Calculated properties

We ran r2SCAN on low-density amorphous InGaZnO4 (mass density 5.53 g/cm³) containing an H_i defect (q = -1, O–H group with O–Zn = 1.96, 2.10, 2.20 Å and H···O = 2.43 Å to the next O) (remark: a learned potential made the glass; this method's wavenumbers just missed their lab check) and found that its harmonic O–H bond-stretching wavenumber is 3746 cm^-1, its O–H bond distance is 0.966 Å and its H Bader charge is 0.58 e.